With RPBE, we obtain for the exchange of a host Pd atom with a neighboring Pd vacancy in Pd₂Al₃ (No. 164) (jump distance 2.93 Å, fractional displacement (0.33, 0.67, -0.31)) (remark: not checked against measurements) a migration barrier of 2.15 eV. With DFT-PBEsol, we obtain for the jump of one host Al atom into a neighboring Al vacancy in Pt2Al3 (P-3m1) (3.04 Å jump with fractional vector 0.33, 0.67, -0.35, from the 1a Al site to the 2d Al site) (remark: not checked against measurements) a migration barrier of 0.81 eV and a reverse migration barrier of 1.15 eV. Calculations on the exchange of a host Si atom with a neighboring Si vacancy in IrSi (No. 62) (jump distance 3.62 Å, fractional displacement (-0.5, 0, 0.37)) with RPBE (remark: not checked against measurements; the crystal distorts easily, so it may depend on the cell; may depend on the cell's size) yield a migration barrier of 2.17 eV. Calculations on the exchange of a host Ni atom with a neighboring Ni vacancy in Ni₂Al₃ (No. 164) (jump distance 4.01 Å, fractional displacement (1, 1, 0)) with DFT (r2SCAN) (remark: not checked against measurements; the jump passes through an intermediate minimum) yield a migration barrier of 2.91 eV. Calculations on the exchange of a host Al atom with a neighboring Al vacancy in IrAl (No. 221) (jump distance 2.99 Å, fractional displacement (1, 0, 0)) with DFT (r2SCAN) (remark: not checked against measurements) yield a migration barrier of 2.46 eV. With DFT-PBEsol, we obtain for the vacancy-mediated jump of one Sn solute atom into an adjacent vacant Al site in Al (No. 225) (jump distance 2.83 Å, fractional displacement (0, 0.5, 0.5)) (remark: not checked against measurements) a migration barrier of 0.32 eV. With RPBE, we obtain for the exchange of a host Al atom with a neighboring Al vacancy in Al₃Ir (No. 194) (2b → 4f atomic jump on the aluminum sublattice, length 2.8 Å, vector (0.67, 0.33, -0.17) in units of the cell vectors) (remark: not checked against measurements; the lattice has imaginary phonons in one or more functionals; the jump passes through an intermediate minimum) a migration barrier of 0.92 eV and a reverse migration barrier of 0.02 eV. With DFT-PBEsol, we obtain for the jump of one solute Ta atom into a neighboring Rh vacancy in Rh (Fm-3m) (2.69 Å jump with fractional vector 0, 0.5, 0.5) (remark: not checked against measurements) a migration barrier of 1.73 eV. Calculations on the exchange of a host Os atom with a neighboring Os vacancy in Os₂Al₃ (No. 139) (jump distance 3.03 Å, fractional displacement (0, 0, 0.21)) with DFT (r2SCAN) (remark: not checked against measurements) yield a migration barrier of 2.44 eV. With DFT-PBEsol, we obtain for the exchange of a host Al atom with a neighboring Al vacancy in AuAl (No. 11) (hop of 3.43 Å from Al Wyckoff position 2e (closest atom Au, 2.61 Å away) to a symmetry-equivalent position, Δr = (0, -1, 0) in reduced coordinates of the β = 92° cell) (remark: not checked against measurements; the jump passes through an intermediate minimum) a migration barrier of 0.55 eV. With DFT (r2SCAN), we obtain for the vacancy-mediated jump of one Mg solute atom into an adjacent vacant Mo site in Mo (No. 229) (jump distance 2.73 Å, fractional displacement (0.5, 0.5, 0.5)) (remark: not checked against measurements) a migration barrier of 0.68 eV. With RPBE, we obtain for the vacancy-mediated jump of one Rh solute atom into an adjacent vacant W site in W (No. 229) (jump distance 2.74 Å, fractional displacement (0.5, 0.5, 0.5)) (remark: not checked against measurements) a migration barrier of 0.95 eV.